Simulation summary

Calculations on Fe substituting for Ga (site 1 of 3) in InGa5As6 (space group Pmm2) (1 in 10) with GGA-PBEsol yield a lattice constant a of 4.045 Å, a lattice constant b of 12.17 Å, a lattice constant c of 5.746 Å, a mean distance from the doped site to its 4 nearest neighbours of 2.378 Å and a change in volume per atom of -0.940 %.
With r²SCAN, we obtain for LaTi2BiO6 (space group R32) a lattice constant a of 5.691 Å and a lattice constant c of 13.08 Å.
With GGA-PBE, we obtain for a Ga-on-Al substitution (Ga<sub>Al</sub>) in VAl (space group P4/mmm) (with 25% gallium) a lattice constant a of 2.668 Å, a lattice constant c of 4.016 Å, a mean distance from the doped site to its 12 nearest neighbours of 2.726 Å and a change in volume per atom of -0.441 %.
With GGA-PBEsol, we obtain for a N-on-O substitution (NO) in SrBi<sub>2</sub>O<sub>6</sub> (space group P-31m) (on 1 of 18 sublattice sites) a lattice constant a of 5.602 Å, a lattice constant c of 5.347 Å, a mean distance from the doped site to its 2 nearest neighbours of 2.203 Å and a change in volume per atom of 0.742 %.
Calculations on Sn<sub>3</sub>GeSe<sub>4</sub> (space group Cm) with rev-vdW-DF2 yield a lattice constant a of 7.405 Å, a lattice constant b of 7.361 Å, a lattice constant c of 8.090 Å, a density of 5.698 g/cm³, a mean distance to the nearest neighbour of 2.753 Å and a β of the conventional cell of 100.2 °.
Calculations on AuNiSb2 (space group P-3m1) with GGA-PBE yield a lattice constant a of 4.212 Å, a lattice constant c of 5.440 Å, a density of 9.919 g/cm³, a mean distance to the nearest neighbour of 2.686 Å and a shortest distance between two atoms of 2.675 Å.
Measurements on InTe (Fm-3m) find a = 6.154 Å (NaCl type, metastable, retained from high pressure, X-ray powder diffraction). Measurements on InTe (tetragonal, I4/mcm) find a density of 6.29 g/cm³. With GGA-PBEsol, we obtain for NaCl-type InTe a lattice constant a of 6.148 Å, a density of 6.930 g/cm³, a mean distance to the nearest neighbour of 3.074 Å and a shortest distance between two atoms of 3.074 Å.
Experiment gives BaCO3 (witherite, Pnma) a density of 4.29 g/cm³. Calculations on BaCO3 (space group C2/m) with GGA-PBEsol yield a lattice constant a of 7.359 Å, a lattice constant b of 5.259 Å, a lattice constant c of 8.739 Å, a density of 4.236 g/cm³, a mean distance to the nearest neighbour of 1.568 Å and a β of the conventional cell of 113.8 °.
Calculations on TiMo (space group Cmmm) with GGA-PBE yield a lattice constant a of 3.178 Å, a lattice constant b of 4.667 Å, a lattice constant c of 4.300 Å, a density of 7.489 g/cm³, a mean distance to the nearest neighbour of 2.673 Å and a shortest distance between two atoms of 2.673 Å.
Calculations on an I-on-Se substitution (ISe) in SnSSe (space group P2<sub>1</sub>/m) (on 1 of 8 sublattice sites) with r²SCAN+D3(BJ) yield a lattice constant a of 6.262 Å, a lattice constant b of 3.758 Å, a lattice constant c of 6.537 Å, a mean distance from the doped site to its 3 nearest neighbours of 3.044 Å and a change in volume per atom of 3.734 %.
Calculations on a (11-20) film of Zr (about 8 Å thick) with GGA-PBEsol yield a lattice constant a of 5.116 Å, a lattice constant b of 5.504 Å, a mean distance to the nearest neighbour of 3.002 Å and a height between the outermost atoms of 6.076 Å.
As measured, SmTe (NaCl type, Fm-3m) has a density of 6.4391 g/cm³ (powder, 300 K, X-ray diffraction). With DFT-LDA, we obtain for SmTe (space group P6<sub>3</sub>/mmc) a lattice constant a of 4.393 Å, a lattice constant c of 7.599 Å, a density of 7.269 g/cm³, a mean distance to the nearest neighbour of 3.169 Å and a shortest distance between two atoms of 3.169 Å.
With GGA-PBEsol, we obtain for a Zn-on-Si substitution (ZnSi) in Zr<sub>3</sub>Mo<sub>3</sub>Si<sub>2</sub> (space group R32) (biaxial ε<sub>∥</sub> = -2% in (0001) ({111} in cubic indices), 12.5% Zn) a lattice constant a of 7.100 Å, a lattice constant c of 8.970 Å, a mean distance from the doped site to its 12 nearest neighbours of 2.883 Å and a change in volume per atom of 0.505 %.
With r²SCAN+D3(BJ), we obtain for As substituting for S (site 4 of 4) in NbMoS4 (space group P-3m1) (4.17% As) a lattice constant a of 3.261 Å, a lattice constant c of 24.31 Å, a mean distance from the doped site to its 3 nearest neighbours of 2.534 Å and a change in volume per atom of 0.190 %.
With r²SCAN+D3(BJ), we obtain for a Nb-on-Hf substitution (NbHf) (site 3 of 4) in Hf<sub>4</sub>S<sub>2</sub>Se<sub>3</sub>Te<sub>3</sub> (space group P3m1) (on 1 of 12 sublattice sites) a lattice constant a of 3.766 Å, a lattice constant c of 25.49 Å, a mean distance from the doped site to its 6 nearest neighbours of 2.731 Å and a change in volume per atom of -1.190 %.
In the lab, Ta2O5 (phase not stated) shows a density of 7.8 g/cm³. Calculations on Ta<sub>2</sub>O<sub>5</sub> (space group Cmmm) with GGA-PBE yield a lattice constant a of 3.866 Å, a lattice constant b of 13.14 Å, a lattice constant c of 3.886 Å, a density of 7.434 g/cm³, a mean distance to the nearest neighbour of 1.947 Å and a mean distance from Ta to its 6 nearest neighbours of 2.005 Å.